Computed values

With ωB97M-V/SMD//B3LYP-D4, we obtain for the first intermediate in the aqueous cleavage of the Si-Si bond of SiH2-Si on an edge of a ten-atom cage cut from silicon and capped with H, as on a (100) face (a cluster model of silicon) by NH2O⁻ (3 further explicit waters, etchant at 1 mol/L, associative path; at this point: adduct) a Si-Si Wiberg bond order (bond to the leaving group) of 0.94, an intrinsic atomic orbital charge on the central Si of 0.53 e, an intrinsic atomic orbital charge on the leaving Si of -0.03 e and a Si-O Wiberg bond order (new bond) of 0.38. With r2SCAN+rVV10, we obtain for a neutral Bi atom on Si's site in otherwise bare Si(001)-2×1 surface with a full top layer of Ge atoms (lateral cell area of 2.36 nm²) (remark: the reference's carrier lies at the surface, so it depends on that one's depth) a mean length of the Bi atom's bonds to the host (in the second atomic layer) of 2.72 Å, a mean length of the Bi atom's bonds to the host (in the third atomic layer (between the dimer rows)) of 2.66 Å, a mean length of the Bi atom's bonds to the host (in the third atomic layer (under a dimer row)) of 2.85 Å, a mean length of the Bi atom's bonds to the host (in the fourth atomic layer (between the dimer rows)) of 2.65 Å, a mean length of the Bi atom's bonds to the host (in the fourth atomic layer (under a dimer row)) of 2.63 Å and a mean length of the Bi atom's bonds to the host (in the sixth atomic layer) of 2.62 Å. Calculations on the S-Zr pair (S(O)–Zr(Si)) in α-quartz SiO₂ (P3₂21) (charge +3, spin 1/2, about C1 symmetry, nucleus: Zr with 6 O at 1.88 to 2.63 Å, part of the defect, 3.82 Å from the atom with the most spin) with HSE06 (remark: the isotropic part lacks core polarization) yield an axial ⁹¹Zr hyperfine coupling b (A∥ = a + 2b) of -0.27 MHz. With r2SCAN on HSE06 geometries, we obtain for C on O's site next to Mg on Hf's site in HfZrO4 (Pc) (polar orthorhombic phase, Hf and Zr in alternate (001) planes, charge -1, spin 1/2, on the O site with 2 Hf and 1 Zr at a mean 2.11 Å, about C1 symmetry, nucleus: Zr with 6 O at 2.06 to 2.44 Å and 1 C at 2.31 Å, 2.31 Å from the atom with the most spin) a quadrupole coupling eQVzz/h of ⁹¹Zr of 35.2 MHz and a net spin on the atom (in its Voronoi cell) of 0.041 electrons. With PBEsol on r2SCAN geometries, we obtain for Bi on Al's site in IrAl (Pm-3m) (remark: not checked against measurements) a solution energy (against bulk Bi and bulk Al) of 6.26 eV. Calculations on the elementary reaction Ta(CH₃O)₄N* + H* → Ta(CH₃O)₃N* + CH₃OH* on ε-TaN(10-11) with N termination with optB88-vdW//rev-vdW-DF2 (remark: the same calculation in rev-vdW-DF2 missed its lab check; the saddle is only one stage's, and another may be higher; a lower path, on which other bonds change too, may exist; a much lower path may exist; DFT didn't follow the whole path) yield an activation barrier from the separately adsorbed reactants of 2.01 eV. With r2SCAN+rVV10, we obtain for the reaction S-H* + InMe3 → S-InMe2* + CH4 (first ligand exchange) on Ge(100)-(2×1) with each dimer carrying SH on one atom and H on the other, SH always on the same side of the row (lateral cell area of 1.28 nm²) a length of the new In-S bond in the product of 2.51 Å. Calculations on the band of the Mo-C stretch of C bonded to Mo and O (mixed with the skeletal bend at C bonded to Mo and O; the lower in wavenumber of 2 such; one mode per cell) at the reacting site after the step Mo(CO)6 → Mo(CO)5* + CO on hydroxylated (-111) surface of monoclinic HfO₂ with 2.3 terminal OH/nm² and 2.3 bridging OH/nm² (A_cell = 1.3 nm²) with r2SCAN+rVV10 (remark: not checked against measurements; the product may have lower forms) yield an infrared intensity (per cell, field normal to the surface) of 0.4 km/mol. With r2SCAN+rVV10, we obtain for the band of the bend of NH bonded to Hf and N (mixed with the twist of NH2 bonded to Hf and N; one mode per cell) at the reacting site after the step N-HfCl3* + N2H4 → N-HfCl2(NHNH2)* + HCl (earlier: HfCl4 binds at N-H and loses Cl as HCl) on β-Si₃N₄(0001) surface terminated with 6.0 NH₂ and 6.0 NH per nm² (A_cell = 1.5 nm²) (remark: such values missed their lab check in r2SCAN+rVV10; the product may have lower forms) a harmonic wavenumber of 1374 cm-1 and a harmonic wavenumber with D in place of H of 1043 cm-1. With r2SCAN+rVV10 on rev-vdW-DF2 geometries, we obtain for an ordered monolayer of the alcohol C18H38O (R-OH → RO* + H*, R = octadecyl, H* on a surface anion) on bare Ga₂O₃(010) in its β phase (remark: this kind of calculation missed its lab check; at one density or more, includes a rearrangement of the surface) a packing density with the lowest energy per molecule (out of 1.46, 2.91 and 4.37) of 1.46 molecules/nm². Calculations on the product-side complex on the gas-phase ligand-exchange pathway from MoOCl₄ + In(CH₃)₃ to MoO(CH₃)Cl₃ + In(CH₃)₂Cl (spin-zero state) with ωB97M-V//ωB97X-D3(BJ) (remark: not checked against measurements) yield an enthalpy at 298 K relative to the separated reactants of -159.6 kJ/mol. Calculations on the F-vacancy pair (F(O)–Vac(O)) in HfSiO₄ (I4₁/amd) (charge -2, spin 1/2, about Cs symmetry, nucleus: F with 2 Hf at 2.06 to 2.23 Å, part of the defect, 4.36 Å from the atom with the most spin) with HSE06 (remark: in a test radical the isotropic part was over 25% off the all-electron value) yield a principal ¹⁹F hyperfine value (smallest in size) of -28.2 MHz, a principal ¹⁹F hyperfine value (middle in size) of -32.7 MHz, a principal ¹⁹F hyperfine value (largest in size) of -40.2 MHz and a core-polarization part of the isotropic ¹⁹F hyperfine coupling of 1.05 MHz.